Computed values

compound & space group & system & functional & remark & result \\
\hline
Mo$_2$C & Pbcn & silver interstitial defect & PBEsol on r2SCAN geometries & not checked against measurements & dissolution energy of Ag, referenced to bulk Ag 6.85 eV \\
VN & P-6m2 & interstitial Au & RPBE on r2SCAN geometries & not checked against measurements; it pushes an atom of V off its site & dissolution energy of Au, referenced to bulk Au 14.90 eV \\
IrSi & Pnma & tungsten substituting for silicon, Δμ$_i$ ≤ 0 and vacancy E$_f$ ≥ 0 as the only bounds on the rich limits, no limits from other compounds & RPBE on r2SCAN geometries & not checked against measurements & solution energy of W under Ir-rich conditions, relative to bulk W 0.96 eV; solution energy of W under Si-rich conditions, relative to bulk W 2.28 eV \\
Mo$_3$Al & Pm-3n & gold substituting for molybdenum & optB86b-vdW on r2SCAN geometries & not checked against measurements & Au impurity formation energy, referenced to bulk Au and bulk Mo 1.73 eV \\
manganese interstitial in hydrogenated silicon nitride glass (SiN:H), 20 at.% hydrogen & - & total charge +3, E$_F$ halfway between the band edges, sample mean over cells with the metal at each cell's lowest-energy site & DFT (r2SCAN) & not checked against measurements; the glass is a bond-switching model; the guest binds to a flaw of the glass in some cells & dissolution energy relative to bulk Mn 4.43 eV; solution energy referenced to the isolated Mn atom 1.21 eV \\
Ni$_2$Al$_3$ & P-3m1 & sodium substituting for nickel, Δμ$_i$ ≤ 0 and vacancy E$_f$ ≥ 0 as the only bounds on the rich limits, no limits from other compounds & optB86b-vdW on r2SCAN geometries & not checked against measurements & solution energy of Na under Ni-rich conditions, relative to bulk Na 3.98 eV; solution energy of Na under Al-rich conditions, relative to bulk Na 2.44 eV \\
RuSi & Pm-3m & interstitial Ge & DFT (r2SCAN) & not checked against measurements; it pushes an atom of Si off its site & dissolution energy of Ge, referenced to bulk Ge 7.69 eV \\
an extra Ti atom in fluorosilicate glass (SiOF) with 7% F & - & charge +1, Fermi level at mid-gap, mean over cells' lowest sites & r2SCAN+rVV10 on r2SCAN geometries & not checked against measurements; the glass is a bond-switching model & dissolution energy relative to bulk Ti 1.09 eV; solution energy referenced to the isolated Ti atom -3.78 eV \\
amorphous phase of Sc$_2$O$_3$ & - & one N2 molecule, lowest-energy site in one cell, centered 2.19 Å from the nearest atom of the pristine glass, shortest contact N–O 2.36 Å & r2SCAN on r2SCAN+rVV10 geometries & not checked against measurements; a learned potential made the glass; bonds of the glass change; for the intact gas, which may also react with the glass & incorporation energy E$_{inc}$ (free-gas reference, negative means bound) 1.37 eV \\
single interstitial La atom in a-Zr$_{41}$Si$_{11}$N$_{48}$ & - & relaxed from the largest voids, site-averaged & RPBE on r2SCAN geometries & not checked against measurements; a learned potential made the glass; an estimate, as the glass settled further at some sites & dissolution energy relative to bulk La -0.35 eV \\
amorphous MgSiO3 & - & one Ne atom, at one cell's lowest site, centred 2.33 Å from the nearest atom of the undisturbed glass, closest contact Ne to O 2.54 Å & r2SCAN on r2SCAN+rVV10 geometries & not checked against measurements; a learned potential made the glass & incorporation energy E$_{inc}$ (free-gas reference, negative means bound) 0.21 eV \\
PtAl$_2$ & Fm-3m & gallium substituting for aluminum & RPBE on r2SCAN geometries & not checked against measurements & Ga impurity formation energy, referenced to bulk Ga and bulk Al 0.44 eV \\
HfB$_2$ & P6/mmm & rhenium substituting for hafnium, Δμ$_i$ ≤ 0 and vacancy E$_f$ ≥ 0 as the only bounds on the rich limits, no limits from other compounds & PBEsol on r2SCAN geometries & not checked against measurements; may not be converged with the cell's size & solution energy of Re under Hf-rich conditions, relative to bulk Re 4.02 eV; solution energy of Re under B-rich conditions, relative to bulk Re 0.78 eV \\
ZrSi$_2$ & Cmcm & gallium interstitial defect & PBEsol on r2SCAN geometries & not checked against measurements; it pushes an atom of Si off its site & dissolution energy of Ga, referenced to bulk Ga 2.82 eV \\
TiB$_2$ & P6/mmm & iridium interstitial defect & optB86b-vdW on r2SCAN geometries & not checked against measurements; may not be converged with the cell's size; it pushes an atom of B off its site & dissolution energy of Ir, referenced to bulk Ir 9.98 eV \\
Ru$_2$Al$_3$ & I4/mmm & tin substituting for aluminum, lowest of the nonequivalent sites, elemental-reference or zero-vacancy-energy bounds for the rich limits, equilibrium with other compounds disregarded & RPBE on r2SCAN geometries & not checked against measurements & solution energy of Sn under Ru-rich conditions, relative to bulk Sn 0.07 eV; solution energy of Sn under Al-rich conditions, relative to bulk Sn 1.19 eV \\
Nb$_4$N$_3$ & I4/mmm & bismuth substituting for niobium, lowest-energy inequivalent site & RPBE on r2SCAN geometries & not checked against measurements & Bi impurity formation energy, referenced to bulk Bi and bulk Nb 5.62 eV \\
NbN & P-6m2 & rhenium substituting for niobium & optB86b-vdW on r2SCAN geometries & not checked against measurements & Re impurity formation energy, referenced to bulk Re and bulk Nb 2.74 eV \\
OsAl & Pm-3m & gallium substituting for osmium, Δμ$_i$ ≤ 0 and vacancy E$_f$ ≥ 0 as the only bounds on the rich limits, no limits from other compounds & RPBE on r2SCAN geometries & not checked against measurements & solution energy of Ga under Os-rich conditions, relative to bulk Ga 0.47 eV; solution energy of Ga under Al-rich conditions, relative to bulk Ga -0.26 eV \\
Ti$_2$N & P4$_2$/mnm & rhodium substituting for nitrogen & optB86b-vdW on r2SCAN geometries & not checked against measurements & Rh impurity formation energy, referenced to bulk Rh and N$_2$ 6.94 eV \\
HfN & Fm-3m & niobium interstitial defect & optB86b-vdW on r2SCAN geometries & not checked against measurements & dissolution energy of Nb, referenced to bulk Nb 11.06 eV \\
V$_2$N & P-31m & zirconium substituting for vanadium, Δμ$_i$ ≤ 0 and vacancy E$_f$ ≥ 0 as the only bounds on the rich limits, no limits from other compounds & DFT (r2SCAN) & not checked against measurements & solution energy of Zr under V-rich conditions, relative to bulk Zr 0.62 eV; solution energy of Zr under N-rich conditions, relative to bulk Zr -1.03 eV \\
W$_2$N & I4$_1$/amd & chromium interstitial defect & RPBE on r2SCAN geometries & not checked against measurements; the host's order may not be its lowest & dissolution energy of Cr, referenced to bulk Cr 5.00 eV \\
NbC & Fm-3m & nickel substituting for niobium & optB86b-vdW on r2SCAN geometries & not checked against measurements & Ni impurity formation energy, referenced to bulk Ni and bulk Nb 3.95 eV \\